DFT results

At the r2SCAN+rVV10 level, a film of Ag (001) on CaO (001) (remark: this method failed a lab check: a work of adhesion's change between two substrates) shows a work of separation of 0.690 J/m², an adhesion work (no more than twice the surface energy of the metal) of 0.692 J/m² and an equilibrium contact angle of 118 °.
At the r2SCAN+rVV10 level, Pb(111) on HfGeO4(001) (scheelite structure) shows an interlayer distance at the interface of 3.00 Å.
At the r2SCAN+rVV10 level, TiS<sub>3</sub> (101) with a CaGeN<sub>2</sub> (100) overlayer shows a work of separation of 1.29 J/m², a shortest distance across the interface of 1.69 Å and an interfacial dipole energy of -0.172 eV.
At the r2SCAN+rVV10 level, BaZrO<sub>3</sub> (100) with an InGaO<sub>3</sub> (11-20) overlayer shows a work of separation of 1.92 J/m², a shortest distance across the interface of 2.08 Å and an interfacial dipole energy of 2.87 eV.